Calculated properties

When Yb₂GeSe₄ [P2₁/m] is calculated with r2SCAN+rVV10, the n(Se 4p) per atom summed over filled states is 4.5 and the band center ε_4p − E_F of occupied Se states is -3.73 eV.
When Au₃CoSc₄ [P4/mmm] is calculated with r2SCAN meta-GGA, the n(Sc 3d) per atom summed over filled states is 1.9, the band center ε_3d − E_F of occupied Sc states is -2.24 eV, the n(Co 3d) per atom summed over filled states is 7.8, the band center ε_3d − E_F of occupied Co states is -2.07 eV, the n(Au 5d) per atom summed over filled states is 9.6 and the band center ε_5d − E_F of occupied Au states is -5.26 eV.
When GaCo₆Y₁₂ [Im3̄] is calculated with r2SCAN meta-GGA, the n(Ga 4p) per atom summed over filled states is 2.7 and the band center ε_4p − E_F of occupied Ga states is -1.28 eV.
When PbRb₂I₂F₂ [I4/mmm] is calculated with r2SCAN+rVV10, the n(Rb 4p) per atom summed over filled states is 6.0, the centroid of the occupied Rb 4p PDOS (E_VBM = 0) is -10.03 eV, the n(Pb 6s) per atom summed over filled states is 1.9, the centroid of the occupied Pb 6s PDOS (E_VBM = 0) is -6.20 eV, the n(Pb 6p) per atom summed over filled states is 1.0 and the centroid of the occupied Pb 6p PDOS (E_VBM = 0) is -3.63 eV.
We ran r2SCAN meta-GGA on InDy₂Ge₂ [P4/mbm] and found that its n(Ge 4s) per atom summed over filled states is 1.3, its band center ε_4s − E_F of occupied Ge states is -9.01 eV, its n(Ge 4p) per atom summed over filled states is 2.9 and its band center ε_4p − E_F of occupied Ge states is -3.15 eV.
When skutterudite iridium triphosphide [Im3̄] is calculated with r2SCAN meta-GGA, the n(Ir 5d) per atom summed over filled states is 7.7, the centroid of the occupied Ir 5d PDOS (E_VBM = 0) is -4.64 eV, the n(P 3p) per atom summed over filled states is 3.4 and the centroid of the occupied P 3p PDOS (E_VBM = 0) is -5.46 eV.
When Sc4Pt5 [P63/mcm] is calculated with r2SCAN meta-GGA, the n(Sc 3d) per atom summed over filled states is 1.8, the band center ε_3d − E_F of occupied Sc states is -3.01 eV, the n(Pt 5d) per atom summed over filled states is 9.0 and the band center ε_5d − E_F of occupied Pt states is -3.55 eV.
We ran r2SCAN+rVV10 on Mo₆PdTe₆ [C2] and found that its n(Te 5p) per atom summed over filled states is 4.2 and its band center ε_5p − E_F of occupied Te states is -3.05 eV.
When PdRhNi [Cm] is calculated with r2SCAN meta-GGA, the n(Ni 3d) per atom summed over filled states is 8.7, the band center ε_3d − E_F of occupied Ni states is -2.17 eV, the n(Rh 4d) per atom summed over filled states is 8.2, the band center ε_4d − E_F of occupied Rh states is -2.80 eV, the n(Pd 4d) per atom summed over filled states is 9.3 and the band center ε_4d − E_F of occupied Pd states is -3.06 eV.
When Zn₉Ni₂Sr₃ [Immm] is calculated with r2SCAN meta-GGA, the n(Ni 3d) per atom summed over filled states is 9.1, the band center ε_3d − E_F of occupied Ni states is -1.53 eV, the n(Zn 3d) per atom summed over filled states is 10 and the band center ε_3d − E_F of occupied Zn states is -7.41 eV.
When Cs2CaCd2Se4 [C2/m] is calculated with r2SCAN+rVV10, the n(Cs 5p) per atom summed over filled states is 6.0, the centroid of the occupied Cs 5p PDOS (E_VBM = 0) is -8.22 eV, the n(Cd 4d) per atom summed over filled states is 10, the centroid of the occupied Cd 4d PDOS (E_VBM = 0) is -8.09 eV, the n(Se 4p) per atom summed over filled states is 5.3 and the centroid of the occupied Se 4p PDOS (E_VBM = 0) is -1.55 eV.
When IrEuNaH₆ [F4̄3m] is calculated with r2SCAN meta-GGA, the n(H 1s) per atom summed over filled states is 1.2 and the centroid of the occupied H 1s PDOS (E_VBM = 0) is -5.65 eV.
When CoMnZrSi₂ [I4̄m2] is calculated with r2SCAN meta-GGA, the n(Zr 4d) per atom summed over filled states is 3.2, the band center ε_4d − E_F of occupied Zr states is -2.68 eV, the n(Mn 3d) per atom summed over filled states is 5.8, the band center ε_3d − E_F of occupied Mn states is -2.99 eV, the n(Co 3d) per atom summed over filled states is 7.9 and the band center ε_3d − E_F of occupied Co states is -2.34 eV.
We ran r2SCAN meta-GGA on LaSiBO₅ [P3₁] and found that its n(La 5d) per atom summed over filled states is 1.0, its centroid of the occupied La 5d PDOS (E_VBM = 0) is -2.96 eV, its n(La 4f) per atom summed over filled states is 0.2, its centroid of the occupied La 4f PDOS (E_VBM = 0) is -2.00 eV, its n(Si 3p) per atom summed over filled states is 0.9 and its centroid of the occupied Si 3p PDOS (E_VBM = 0) is -4.26 eV.
When CuMg₄Y [Cmmm] is calculated with r2SCAN meta-GGA, the n(Y 4d) per atom summed over filled states is 2.5, the band center ε_4d − E_F of occupied Y states is -1.62 eV, the n(Cu 3d) per atom summed over filled states is 9.8 and the band center ε_3d − E_F of occupied Cu states is -3.26 eV.
When Ba2CrN3 [Cmcm] is calculated with r2SCAN meta-GGA, the n(Ba 5p) per atom summed over filled states is 5.9, the band center ε_5p − E_F of occupied Ba states is -13.87 eV, the n(Cr 3d) per atom summed over filled states is 4.3, the band center ε_3d − E_F of occupied Cr states is -4.44 eV, the n(N 2p) per atom summed over filled states is 4.3 and the band center ε_2p − E_F of occupied N states is -3.82 eV.
When LaTiPO [P4/nmm] is calculated with r2SCAN meta-GGA, the n(La 5d) per atom summed over filled states is 1.4, the band center ε_5d − E_F of occupied La states is -4.44 eV, the n(La 4f) per atom summed over filled states is 0.2, the band center ε_4f − E_F of occupied La states is -3.84 eV, the n(Ti 3d) per atom summed over filled states is 2.9 and the band center ε_3d − E_F of occupied Ti states is -1.86 eV.
We ran r2SCAN+rVV10 on C16H14OS [Pc] and found that its n(S 3p) per atom summed over filled states is 3.8 and its centroid of the occupied S 3p PDOS (E_VBM = 0) is -3.39 eV.
We ran r2SCAN meta-GGA on NbHfSb [Pnma] and found that its n(Sb 5p) per atom summed over filled states is 3.5 and its band center ε_5p − E_F of occupied Sb states is -4.50 eV.
We ran r2SCAN meta-GGA on PtCu₂Y₂Ba₃O₁₀ [C2/m] and found that its n(Ba 5p) per atom summed over filled states is 5.9, its centroid of the occupied Ba 5p PDOS (E_VBM = 0) is -11.46 eV, its n(Y 4d) per atom summed over filled states is 1.3, its centroid of the occupied Y 4d PDOS (E_VBM = 0) is -3.00 eV, its n(Cu 3d) per atom summed over filled states is 9.3 and its centroid of the occupied Cu 3d PDOS (E_VBM = 0) is -2.50 eV.
When CaSrBa₂ [P2/m] is calculated with r2SCAN meta-GGA, the n(Ba 5p) per atom summed over filled states is 6.0 and the band center ε_5p − E_F of occupied Ba states is -14.62 eV.
We ran r2SCAN meta-GGA on Zn₄AsNI₂ [I4̄] and found that its n(N 2p) per atom summed over filled states is 4.9, its centroid of the occupied N 2p PDOS (E_VBM = 0) is -2.94 eV, its n(I 5p) per atom summed over filled states is 5.6 and its centroid of the occupied I 5p PDOS (E_VBM = 0) is -2.42 eV.
When Pt₄Ni₃Fe₄ [Immm] is calculated with r2SCAN meta-GGA, the n(Fe 3d) per atom summed over filled states is 6.5, the band center ε_3d − E_F of occupied Fe states is -3.35 eV, the n(Ni 3d) per atom summed over filled states is 8.8, the band center ε_3d − E_F of occupied Ni states is -1.99 eV, the n(Pt 5d) per atom summed over filled states is 9.0 and the band center ε_5d − E_F of occupied Pt states is -3.88 eV.
We ran r2SCAN meta-GGA on Cs₂ZnRuC₆N₆ [Fm3̄m] and found that its n(C 2p) per atom summed over filled states is 2.5, its centroid of the occupied C 2p PDOS (E_VBM = 0) is -3.62 eV, its n(N 2p) per atom summed over filled states is 3.8 and its centroid of the occupied N 2p PDOS (E_VBM = 0) is -3.52 eV.
We ran r2SCAN meta-GGA on ScHfAg6 [Pmm2] and found that its n(Sc 3d) per atom summed over filled states is 1.9, its band center ε_3d − E_F of occupied Sc states is -2.15 eV, its n(Hf 5d) per atom summed over filled states is 3.2, its band center ε_5d − E_F of occupied Hf states is -2.39 eV, its n(Ag 4d) per atom summed over filled states is 9.8 and its band center ε_4d − E_F of occupied Ag states is -5.27 eV.
We ran r2SCAN meta-GGA on Cr₈Ga₃AgSe₁₆ [P4̄m2] and found that its n(Ag 4d) per atom summed over filled states is 9.8, its band center ε_4d − E_F of occupied Ag states is -4.44 eV, its n(Ga 4s) per atom summed over filled states is 1.1, its band center ε_4s − E_F of occupied Ga states is -8.07 eV, its n(Ga 4p) per atom summed over filled states is 1.6 and its n(Cr 3d) per atom summed over filled states is 4.7.
We ran r2SCAN meta-GGA on Zn₃Pd₂Ba₂ [C2/m] and found that its n(Ba 5p) per atom summed over filled states is 6.0, its band center ε_5p − E_F of occupied Ba states is -14.06 eV, its n(Pd 4d) per atom summed over filled states is 9.6, its band center ε_4d − E_F of occupied Pd states is -3.02 eV, its n(Zn 3d) per atom summed over filled states is 10 and its band center ε_3d − E_F of occupied Zn states is -7.28 eV.
When stannite GaZn₂CuSe₄ is calculated with r2SCAN meta-GGA, the n(Cu 3d) per atom summed over filled states is 9.8, the centroid of the occupied Cu 3d PDOS (E_VBM = 0) is -1.42 eV, the n(Zn 3d) per atom summed over filled states is 10, the centroid of the occupied Zn 3d PDOS (E_VBM = 0) is -7.12 eV, the n(Ga 4s) per atom summed over filled states is 1.0 and the centroid of the occupied Ga 4s PDOS (E_VBM = 0) is -7.94 eV.
When Sn₄Au₂Pd [R3̄m] is calculated with r2SCAN meta-GGA, the n(Sn 5p) per atom summed over filled states is 2.5 and the band center ε_5p − E_F of occupied Sn states is -3.52 eV.
We ran r2SCAN meta-GGA on MgRuRh6 [P4/mmm] and found that its n(Ru 4d) per atom summed over filled states is 7.1, its band center ε_4d − E_F of occupied Ru states is -3.18 eV, its n(Rh 4d) per atom summed over filled states is 8.2 and its band center ε_4d − E_F of occupied Rh states is -2.84 eV.
We ran r2SCAN+rVV10 on Ca2SbSe [C2/m] and found that its n(Sb 5s) per atom summed over filled states is 1.8, its band center ε_5s − E_F of occupied Sb states is -8.58 eV, its n(Sb 5p) per atom summed over filled states is 4.4, its band center ε_5p − E_F of occupied Sb states is -1.56 eV, its n(Se 4p) per atom summed over filled states is 5.4 and its band center ε_4p − E_F of occupied Se states is -3.07 eV.
We ran r2SCAN meta-GGA on Ga₂Ru₂YLa [P3̄m1] and found that its n(La 5d) per atom summed over filled states is 2.0, its band center ε_5d − E_F of occupied La states is -2.18 eV, its n(La 4f) per atom summed over filled states is 0.2, its band center ε_4f − E_F of occupied La states is -1.36 eV, its n(Y 4d) per atom summed over filled states is 1.9 and its band center ε_4d − E_F of occupied Y states is -2.47 eV.